* tetragonal Cu₄TlS₃ in P4/mmm: r2SCAN+rVV10 average volume per atom 17.1 A^3/atom
* tetragonal perovskite HfSrO₃: r2SCAN meta-GGA average volume per atom 13.7 A^3/atom